| formula | space group | case | method | incompressibility [GPa] |
|---|---|---|---|---|
| ordered NbCo2Al0.5Ga0.5 | P4/mmm, #123 | periodic 1/1 multilayer | MACE-MPA-0 (machine-learned potential) | 211 |
| CoFeRu4Sc6 | Pmma, #51 | periodic 2/2 multilayer | PET-OMat-S (machine-learned potential) | 110 |
| TaZrSiGe3 | Pmm2, #25 | periodic 1/1 multilayer | DFT-PBEsol | 142 |
| PdYbSb | F-43m, #216 | - | SevenNet-l3i5 (machine-learned potential) | 64 |
| ordered Cd0.5Hg0.5Se | P-4m2, #115 | periodic 1/1 multilayer | Stillinger-Weber (force field) | 53 |
| CoNiFeCu | Pmn21 | 2 + 2 superlattice | EAM (force field) | 139 |
| ordered Mg0.5Zn0.5S | P3m1, #156 | periodic 2/2 multilayer | DFT-PBEsol | 67 |
| Ta3Te | Pm-3n, #223 | - | PET-MAD-S 1.6 (machine-learned potential) | 178 |